First-principles data

[r2SCAN] orthorhombic BaPtAl₂ [Cmcm]: total DOS at the Fermi energy calculated with SOC = 0.53 per eV per atom
[r2SCAN] rhombohedral Sr₆Cr₉O₂S₂₂ [R-3]: volume per atom = 20.7 Å^3/atom
[r2SCAN] tetragonal Y₃PdAg₂ [P4/mmm]: elastic constant C11 = 118 GPa, elastic constant C12 = 59.2 GPa, elastic constant C13 = 61.5 GPa, elastic constant C33 = 110 GPa, elastic constant C44 = 30.3 GPa, elastic constant C66 = 32.2 GPa
[r2SCAN+rVV10] monoclinic B₂O₃ [C2/m]: E(VB) − E(VB−1) = 0.02 eV
[r2SCAN+rVV10] Pa2Br5 [P21/m]: volume per atom = 29.2 Å^3/atom
[r2SCAN shifted to the HSE06 gap] trigonal NaLi₂YBi₂ [P-3m1]: refractive index at 589 nm (E ⊥ c) = 4.55, index of refraction for c-polarized light (589 nm) = 3.85
[r2SCAN] henmilite Ca₂Cu[B(OH)₄]₂(OH)₄ [P-1]: m(Cu) = 0.66 Bohr magnetons
[r2SCAN] La2Pd3Si2 [C2/m]: shear modulus G = 35.3 GPa, Young modulus = 94.5 GPa, ν = 0.34, D_calc = 7.69 g/cc, incompressibility K = 95.9 GPa, AU = 0.78
[r2SCAN+rVV10] CsRb3In2I6 [C2/m]: computed VBM–CBM gap = 3.14 eV
[r2SCAN] tetragonal ScNiBN [P4/nmm]: shear modulus G = 115 GPa, Young modulus = 293 GPa, ν = 0.27, D_calc = 5.32 g/cc, incompressibility K = 211 GPa, AU = 0.40
[r2SCAN+rVV10] monoclinic C₁₆H₁₂CuN₈ [C2/c]: H 1s electron count per atom (filled states) = 0.7, occupied H 1s band center relative to the valence band maximum = -5.68 eV
[r2SCAN+rVV10 shifted to the HSE06 gap] trigonal CsSrYCl₆ [P312]: refractive index at 589 nm (E ⊥ c) = 1.61, index of refraction for c-polarized light (589 nm) = 1.60
[r2SCAN] hexagonal Hf₅Si₄ [P6₃/mcm]: E_f = -0.76 eV per atom
[r2SCAN] orthorhombic SrAg₅Ge₂ [Immm]: color coordinate L* = 78, CIELAB a* = 2, b* value = 10, chroma C* = 11
[r2SCAN] ScTiAs2 [R-3m]: As 4p electron count per atom (filled states) = 4.0, centroid of the occupied As 4p PDOS (EF = 0) = -3.48 eV
[r2SCAN+U shifted to the HSE06 gap] rhombohedral Sr₃NiPtO₆ [R-3c]: n(0) = 2.06, ε∞ = 4.24, index of refraction n for 589 nm light = 2.11, long-wavelength birefringence = 0.094, double refraction for 589 nm light = 0.106, νd = 30